DFT results

| crystal | space group | method | result |
|---|---|---|---|
| Fe₂Ni₂Pd₃ | C2/m | r²SCAN + spin-orbit coupling | magnetic anisotropy constant 0.36 MJ/m³; magnetic anisotropy energy 0.052 meV per magnetic atom; magnetic anisotropy field 0.80 T; magnetic hardness parameter 0.59; bound on the energy product 258 kJ/m³ |
| FeNi₂Cu | R3̄m | r²SCAN + spin-orbit coupling | magnetic anisotropy constant -0.90 MJ/m³; magnetic anisotropy energy -0.083 meV per magnetic atom |
| V₈Cr₂Mn | C2/m | r²SCAN + spin-orbit coupling | magnetic anisotropy constant 0.0026 MJ/m³; magnetic anisotropy energy 0.0003 meV per magnetic atom |
| Mn₃TeS₈ | R3̄m | r²SCAN + spin-orbit coupling | magnetic anisotropy constant -0.049 MJ/m³; magnetic anisotropy energy -0.025 meV per magnetic atom |
| Cr₃SeBr₇ | P3m1 | r²SCAN + spin-orbit coupling | magnetic anisotropy constant 0.0067 MJ/m³; magnetic anisotropy energy 0.0039 meV per magnetic atom |
| Mn₃Pd₁₂Si | P4/mmm | r²SCAN + spin-orbit coupling | magnetic anisotropy constant -0.40 MJ/m³; magnetic anisotropy energy -0.20 meV per magnetic atom |
| Fe₄Ni | Fmmm | r²SCAN + spin-orbit coupling | magnetic anisotropy constant 0.74 MJ/m³; magnetic anisotropy energy 0.053 meV per magnetic atom; magnetic anisotropy field 0.80 T; magnetic hardness parameter 0.42; bound on the energy product 967 kJ/m³ |
| Nb3V | Fm-3m | r²SCAN + spin-orbit coupling | magnetic anisotropy constant -0.13 MJ/m³; magnetic anisotropy energy -0.058 meV per magnetic atom |
| Fe₃Rh₁₂Al | P4/mmm | r²SCAN + spin-orbit coupling | magnetic anisotropy constant -0.79 MJ/m³; magnetic anisotropy energy -0.35 meV per magnetic atom |
| MnCu3Zn12 | P4/mmm | r²SCAN + spin-orbit coupling | magnetic anisotropy constant 0.036 MJ/m³; magnetic anisotropy energy 0.048 meV per magnetic atom |
| Lu2MnSe4 | Fd-3m | r²SCAN + spin-orbit coupling | magnetic anisotropy constant 0.017 MJ/m³ |
| Mn₂FeNi | I4̄m2 | r²SCAN + spin-orbit coupling | magnetic anisotropy constant 1.60 MJ/m³; magnetic anisotropy energy 0.16 meV per magnetic atom; magnetic anisotropy field 5.9 T; magnetic hardness parameter 2.10; bound on the energy product 91 kJ/m³ |
| Co₂Pd₈Pt | C2/m | r²SCAN + spin-orbit coupling | magnetic anisotropy constant 0.39 MJ/m³; magnetic anisotropy energy 0.20 meV per magnetic atom; magnetic anisotropy field 1.9 T; magnetic hardness parameter 1.36; bound on the energy product 53 kJ/m³ |
| Ti₂MnCo₉ | R3m | r²SCAN + spin-orbit coupling | magnetic anisotropy constant -1.06 MJ/m³; magnetic anisotropy energy -0.093 meV per magnetic atom |
| SrCo₂P₂N | I4/mmm | r²SCAN + spin-orbit coupling | magnetic anisotropy constant -0.026 MJ/m³; magnetic anisotropy energy -0.0064 meV per magnetic atom |
| NbV₂Al₂ | C2/m | r²SCAN + spin-orbit coupling | magnetic anisotropy constant 0.080 MJ/m³; magnetic anisotropy energy 0.019 meV per magnetic atom |
| CoZn2Ga | Pmmn | r²SCAN + spin-orbit coupling | magnetic anisotropy constant 0.22 MJ/m³; magnetic anisotropy energy 0.070 meV per magnetic atom |
| Ti₂CrGa | P4/mmm | r²SCAN + spin-orbit coupling | magnetic anisotropy constant 0.0090 MJ/m³; magnetic anisotropy energy 0.0033 meV per magnetic atom |
| Ba₂MnSnO₆ | Fm3̄m | r²SCAN + spin-orbit coupling | magnetic anisotropy constant 0.0016 MJ/m³; magnetic anisotropy energy 0.0013 meV per magnetic atom |
| MnCo₂Ni₅ | Fmm2 | r²SCAN + spin-orbit coupling | magnetic anisotropy constant 0.12 MJ/m³; magnetic anisotropy energy 0.0079 meV per magnetic atom |
| La₁₂Co₆Al | Im3̄ | r²SCAN + spin-orbit coupling | magnetic anisotropy constant 0.078 MJ/m³; magnetic anisotropy energy 0.043 meV per magnetic atom |
| MnPd₄Au | C2/m | r²SCAN + spin-orbit coupling | magnetic anisotropy constant 0.027 MJ/m³; magnetic anisotropy energy 0.016 meV per magnetic atom |
| Y₂CoPt₄Ge₃ | P4̄m2 | r²SCAN + spin-orbit coupling | magnetic anisotropy constant -0.092 MJ/m³; magnetic anisotropy energy -0.10 meV per magnetic atom |
| Y₂FeIn | P4/mmm | r²SCAN + spin-orbit coupling | magnetic anisotropy constant -1.30 MJ/m³; magnetic anisotropy energy -0.78 meV per magnetic atom |
| Co2Ni8Pd | C2/m | r²SCAN + spin-orbit coupling | magnetic anisotropy constant 0.30 MJ/m³; magnetic anisotropy energy 0.023 meV per magnetic atom; magnetic anisotropy field 0.78 T; magnetic hardness parameter 0.64; bound on the energy product 183 kJ/m³ |
| Mn₄Fe₂Ga₃ | P3̄m1 | r²SCAN + spin-orbit coupling | magnetic anisotropy constant 0.24 MJ/m³; magnetic anisotropy energy 0.030 meV per magnetic atom; magnetic anisotropy field 0.33 T; magnetic hardness parameter 0.30; bound on the energy product 391 kJ/m³ |
| Co₄RhPt₃ | C2/m | r²SCAN + spin-orbit coupling | magnetic anisotropy constant 3.81 MJ/m³; magnetic anisotropy energy 0.63 meV per magnetic atom; magnetic anisotropy field 8.9 T; magnetic hardness parameter 2.03; bound on the energy product 231 kJ/m³ |
| MnFe₄Si₃ | Amm2 | r²SCAN + spin-orbit coupling | magnetic anisotropy constant 0.046 MJ/m³; magnetic anisotropy energy 0.0053 meV per magnetic atom |
| Fe3IrPt4 | Pmma | r²SCAN + spin-orbit coupling | magnetic anisotropy constant 1.62 MJ/m³; magnetic anisotropy energy 0.38 meV per magnetic atom; magnetic anisotropy field 3.6 T; magnetic hardness parameter 1.24; bound on the energy product 261 kJ/m³ |
| Cr(O₂)F₄ | P1̄ | r²SCAN + spin-orbit coupling | magnetic anisotropy constant 0.59 MJ/m³; magnetic anisotropy energy 0.34 meV per magnetic atom |
| BaCo₂GeAs | I4mm | r²SCAN + spin-orbit coupling | magnetic anisotropy constant 0.72 MJ/m³; magnetic anisotropy energy 0.22 meV per magnetic atom |
| Rh₂Pt₉Cu | P4/mmm | r²SCAN + spin-orbit coupling | magnetic anisotropy constant -0.032 MJ/m³; magnetic anisotropy energy -0.018 meV per magnetic atom |